First-principles data

| crystal | space group | method | result |
|---|---|---|---|
| ZnCuZrHf | F-43m, #216 | DFT-r2SCAN | density of states at the Fermi level with spin-orbit coupling 0.81 per eV per atom; cohesive energy per atom with spin-orbit coupling (SOC) 4.41 eV atom⁻¹ |
| TlSiF5 | Imm2, #44 | DFT-r2SCAN | ΔEf -3.0 eV atom⁻¹ |
| Pt2Pd3Ni4 | C2/m, #12 | DFT-r2SCAN | bulk resistivity times mean free path along the axis where the product is largest 11.9 ×10⁻¹⁶ Ω m²; spin polarisation of the current 48 % |
| Sn2PdCa | Cmcm, #63 | DFT-r2SCAN | optical absorption per unit volume of a small spherical particle in water between 400 and 700 nm 16 μm²/μm³; optical absorption per unit volume of a small spherical particle in water between 700 and 1350 nm 7.6 μm²/μm³ |
| Ir2CeP2 | P4/nmm, #129 | DFT-r2SCAN | P 3p electron count per atom (filled states) 3.4; occupied P 3p band centre relative to EF -5.33 eV |
| InIr3Sc2 | P-3m1, #164 | DFT-r2SCAN | ΔEf -0.9 eV atom⁻¹ |
| AuPd5Y2 | Pbam, #55 | DFT-r2SCAN | bulk resistivity times mean free path along the axis where the product is largest 30.5 ×10⁻¹⁶ Ω m² |
| AuAg6Mg | P4/mmm, #123 | DFT-r2SCAN | average interband ε₂ between 800 and 2500 nm 26 |
| Tl2TcI2Br4 | C2/m | r2SCAN+rVV10 | ⟨q_Bader⟩(Tl) 0.69 e; ⟨q_Bader⟩(Tc) 1.29 e; ⟨q_Bader⟩(I) -0.36 e; ⟨q_Bader⟩(Br) -0.49 e |
| Sn2HfF8 | C2/m, #12 | r2SCAN+rVV10 | electron effective mass along a direction 22° from [001] 0.48 m0; conduction-band effective mass at 4° from [101] 2.8 m0; electron effective mass me* along the b direction 7.1 m0 |
| LaPd2BiAs | P4/nmm | DFT-r2SCAN | dNN(Pd–As) 2.53 Å; dNN(Pd–Bi) 2.72 Å; dNN(La–As) 3.32 Å |
| In5HfSc4 | P4/mmm, #123 | DFT-r2SCAN | theoretical VBM–CBM gap 0.0 eV |